r2SCAN ΔSCF gives a Zn atom (neighbours O at 1.94, 2.02, 2.05, 2.15 and 2.19 Å; nearest metal Ga at 2.75 Å) in a-InGaZnO4 model prepared by cooling at 270 K/ps (sample 8, generated by quenching, no defect introduced) (remark: not checked against measurements; a learned potential made the glass) a core-level Zn 2p binding-energy shift (relative to its element's mean in the defect-free film) of -0.24 eV.